HSE06 gives As_i in bixbyite In2O3 (charge state +3) (remark: rough, as an atom is too loosely held to be harmonic) an on-site force constant of As (softest direction) of 26.1 eV/Å², an on-site force constant of As (intermediate direction) of 26.1 eV/Å² and an on-site force constant of As (stiffest direction) of 30.7 eV/Å².
PBEsol gives As on B's site in zinc-blende BP (space group F-43m) (charge +1, 1 unpaired electron) (remark: from a small supercell, whose images affect the defect strongly) an on-site force constant of As (softest direction) of 19.0 eV/Å², an on-site force constant of As (intermediate direction) of 19.0 eV/Å² and an on-site force constant of As (stiffest direction) of 19.6 eV/Å².
PBEsol predicts that As on Al's site in wurtzite AlN (space group P63mc) (charge +2) has an on-site force constant of As (softest direction) of 32.0 eV/Å², an on-site force constant of As (intermediate direction) of 34.3 eV/Å² and an on-site force constant of As (stiffest direction) of 34.3 eV/Å².
PBEsol predicts that As_i in diamond (C) (charge state +1, 2 unpaired electrons) (remark: from a small supercell, whose images affect the defect strongly) has an on-site force constant of As (softest direction) of 43.4 eV/Å², an on-site force constant of As (intermediate direction) of 52.5 eV/Å² and an on-site force constant of As (stiffest direction) of 58.8 eV/Å².
r2SCAN predicts that As_O in periclase (MgO) (charge state q = 0, spin S = 1/2) has an on-site force constant of As (softest direction) of 19.1 eV/Å², an on-site force constant of As (intermediate direction) of 23.2 eV/Å² and an on-site force constant of As (stiffest direction) of 23.2 eV/Å².
HSE06 predicts that As on Zn's site in wurtzite ZnO (space group P63mc) (charge +3) has an on-site force constant of As (softest direction) of 45.1 eV/Å², an on-site force constant of As (intermediate direction) of 47.7 eV/Å² and an on-site force constant of As (stiffest direction) of 47.7 eV/Å².
HSE06 predicts that As on Al's site in alpha-Al2O3 (space group R-3c) (charge -2, As relaxed off the site) has an on-site force constant of As (softest direction) of 16.1 eV/Å², an on-site force constant of As (intermediate direction) of 21.1 eV/Å² and an on-site force constant of As (stiffest direction) of 21.1 eV/Å².
PBEsol gives interstitial As in diamond-cubic Ge (space group Fd-3m) (charge -1) (remark: from a small supercell, whose images affect the defect strongly; the host's gap nearly or wholly closes in this functional) an on-site force constant of As (softest direction) of 5.9 eV/Å², an on-site force constant of As (intermediate direction) of 7.9 eV/Å² and an on-site force constant of As (stiffest direction) of 14.1 eV/Å².
PBEsol gives As_B in cubic BN (neutral charge state) (remark: from a small supercell, whose images affect the defect strongly) an on-site force constant of As (softest direction) of 25.1 eV/Å², an on-site force constant of As (intermediate direction) of 41.3 eV/Å² and an on-site force constant of As (stiffest direction) of 41.3 eV/Å².
PBEsol gives zinc blende BAs an on-site force constant of As (in any direction) of 19.5 eV/Å².
HSE06 predicts that As_Si in diamond cubic Si (space group Fd-3m, no. 227) (charge state +1) has an on-site force constant of As (in any direction) of 13.0 eV/Å².
PBEsol gives As_Zr in monoclinic ZrO2 (charge state -1) an on-site force constant of As (softest direction) of 15.4 eV/Å², an on-site force constant of As (intermediate direction) of 17.3 eV/Å² and an on-site force constant of As (stiffest direction) of 20.5 eV/Å².
PBEsol predicts that As_P in cubic AlP (neutral charge state) has an on-site force constant of As (in any direction) of 11.4 eV/Å².